Computed values

An O atom (bonded to 3 Ga; 3.63 Å from the defect) at an O vacancy holding one H (charge +1; as H on metal; the missing O was bonded to 2 Ga; nearest metals Ga at 1.8 Å, Ga at 2.4 Å, Zn at 2.7 Å, Ga at 2.9 Å and Zn at 3.0 Å) in non-crystalline In–Ga–Zn oxide with [In]:[Ga]:[Zn] = 1:4:1 was studied in LAK on r2SCAN geometries (remark: such values missed their lab check; a learned potential made the glass), where its ¹⁷O NMR quadrupolar coupling parameter C_Q equals 3.30 MHz.

Within r2SCAN meta-GGA, an O atom (bonded to 3 In and 1 Zn; 3.03 Å from the defect) at an O vacancy holding one H (charge +1; as H on metal; the missing O was bonded to 3 In; nearest metals In at 1.9 Å, In at 2.0 Å, In at 2.1 Å, In at 3.6 Å and In at 3.7 Å) in a-In-Zn-O (cation ratio In:Zn = 5:1) (remark: such values missed their lab check; a learned potential made the glass) is found to have a ¹⁷O NMR quadrupolar coupling parameter C_Q of 1.30 MHz and a quadrupolar asymmetry of 0.26.

An O atom (bonded to 1 In and 2 Ga; 3.02 Å from the defect) at interstitial H (charge -1; as H on metal; nearest metals Ga at 1.6 Å, Ga at 2.3 Å, Ga at 2.4 Å, Ga at 2.8 Å and Ga at 3.0 Å) in a-In-Ga-O (cation ratio In:Ga = 1:5) was studied in LAK on r2SCAN geometries (remark: such values missed their lab check; a learned potential made the glass; usually not the lowest form at this charge), where its ¹⁷O NMR quadrupolar coupling parameter C_Q equals 4.25 MHz.

An O atom (bonded to 2 Ga and 1 Zn; 3.24 Å from the defect) at an O vacancy with one H 2.8 Å away (charge -1; as H on metal; the missing O was bonded to 3 Ga; the metals nearest to the vacant site are Ga at 1.5 Å, Ga at 1.6 Å, Ga at 2.3 Å, Ga at 2.9 Å and Ga at 3.1 Å) in amorphous Ga-Zn oxide (Ga:Zn = 5:1) was studied in HSE06 on r2SCAN geometries (remark: such values missed their lab check; a learned potential made the glass; metals trap two of the electrons), where its ¹⁷O NMR quadrupolar coupling parameter C_Q equals 4.70 MHz.

Within r2SCAN with semicore states, an O atom (bonded to 3 In and 1 Ga at 1.98 to 2.48 Å) in a-In-Ga-O (cation ratio In:Ga = 3:1) (pristine, quenched model 7) (remark: such values missed their lab check; a learned potential made the glass) is found to have a ¹⁷O NMR quadrupolar coupling parameter C_Q of -4.21 MHz.

Within r2SCAN meta-GGA, an O atom (bonded to 3 In; 2.82 Å from the defect) at an O vacancy (charge 0; the missing O was bonded to 4 In; nearest metals In at 1.9 Å, In at 2.0 Å, In at 2.4 Å, In at 2.5 Å and In at 3.6 Å) in amorphous In2O3 (remark: such values missed their lab check; a learned potential made the glass; it may ionize in a larger cell) is found to have a ¹⁷O NMR quadrupolar coupling parameter C_Q of 4.78 MHz and a quadrupolar asymmetry of 0.57.

Within HSE06 on r2SCAN geometries, an O atom (bonded to 2 In and 2 Zn; 2.75 Å from the defect) at interstitial H (charge -1; as H on metal; nearest metals Zn at 1.6 Å, In at 1.9 Å, In at 3.0 Å, In at 3.4 Å and In at 3.5 Å) in non-crystalline In–Ga–Zn oxide with [In]:[Ga]:[Zn] = 3:1:1 (remark: such values missed their lab check; a learned potential made the glass; usually not the lowest form at this charge) is found to have a ¹⁷O NMR quadrupolar coupling parameter C_Q of 2.22 MHz.

An O atom (bonded to 2 Ga and 1 Zn; 3.84 Å from the defect) at an O vacancy holding one H (charge +1; as H on metal; the missing O was bonded to 1 Ga and 3 Zn; nearest metals Zn at 2.0 Å, Zn at 2.0 Å, Ga at 2.1 Å, Zn at 2.1 Å and Ga at 3.2 Å) in a-Ga-Zn-O (cation ratio Ga:Zn = 1:1) was studied in LAK on r2SCAN geometries (remark: such values missed their lab check; a learned potential made the glass), where its ¹⁷O NMR quadrupolar coupling parameter C_Q equals 4.40 MHz.

An O atom (bonded to 1 Ga and 2 Zn; 2.75 Å from the defect) at an O vacancy with one H 2.4 Å away (charge -1; as H on metal; the missing O was bonded to 1 Ga and 2 Zn; the metals nearest to the vacant site are Zn at 1.5 Å, Ga at 1.6 Å, Zn at 1.6 Å, Zn at 3.5 Å and Ga at 3.6 Å) in amorphous InGaZnO4 of low density (5.24 g/cm³) was studied in r2SCAN meta-GGA (remark: such values missed their lab check; a learned potential made the glass; metals trap two of the electrons, and in HSE06 such forms are almost never as stable as charge +1), where its ¹⁷O NMR quadrupolar coupling parameter C_Q equals 5.08 MHz and its quadrupolar asymmetry equals 0.87.

Within HSE06 on r2SCAN geometries, an O atom (bonded to 2 Ga and 1 Zn; 3.28 Å from the defect) at an O vacancy (charge +2; the missing O was bonded to 3 In and 1 Ga; nearest metals In at 2.4 Å, In at 2.4 Å, In at 2.5 Å, Ga at 2.6 Å and Ga at 2.6 Å) in non-crystalline In–Ga–Zn oxide with [In]:[Ga]:[Zn] = 2:3:1 (remark: such values missed their lab check; a learned potential made the glass; includes a lasting rearrangement of the glass) is found to have a ¹⁷O NMR quadrupolar coupling parameter C_Q of 5.56 MHz.

Within LAK on r2SCAN geometries, an O atom (bonded to 3 In; 3.80 Å from the defect) at two interstitial H from a split H2 (charge 0; as one H on metal and a hydroxyl; the metals nearest to either H are In at 1.7 Å, Ga at 2.5 Å, In at 2.7 Å, In at 2.8 Å and In at 3.0 Å) in a-In-Ga-O (cation ratio In:Ga = 2:1) (remark: such values missed their lab check; a learned potential made the glass) is found to have a ¹⁷O NMR quadrupolar coupling parameter C_Q of 2.56 MHz.

Within r2SCAN meta-GGA, an O atom (bonded to 1 Ga and 3 Zn; 3.28 Å from the defect) at an O vacancy (charge +2; the missing O was bonded to 1 Ga and 2 Zn; nearest metals Zn at 1.8 Å, Ga at 1.9 Å, Zn at 2.2 Å, Ga at 3.1 Å and Zn at 3.4 Å) in a-Ga-Zn-O (cation ratio Ga:Zn = 1:2) (remark: such values missed their lab check; a learned potential made the glass; includes a lasting rearrangement of the glass) is found to have a ¹⁷O NMR quadrupolar coupling parameter C_Q of 1.50 MHz and a quadrupolar asymmetry of 0.39.